PBEsol on HSE06 geometries predicts that the mean line of the regular Hf atoms inside the amorphous HfO2 in a stack of bilayer of a-HfO<sub>2</sub> on top of a-SiO<sub>2</sub> (remark: one small model of the interface; the frozen core made Hf's shifts 21% too large in test molecules) has a spread (standard deviation) of initial-state 4f core-level shifts among hafnium atoms of 0.26 eV.
RPBE predicts that Cu_4 cluster adsorbed on Ir(111) (lowest form found, unreacted with the surface) (remark: the same calculation in r2SCAN+rVV10 missed its lab check) has an E<sub>b</sub>/n relative to isolated adatoms (positive = attractive) of 0.16 eV, an adatom detachment energy (one atom, final state an isolated adatom) of 0.21 eV, an energy per atom relative to the bulk metal of 0.14 eV, a cohesive energy per atom of the adsorbed cluster, including its bonding to the surface, vs. free atoms (positive = bound) of 2.90 eV and an energy to split into supported clusters of 2 and 2 atoms of 0.42 eV.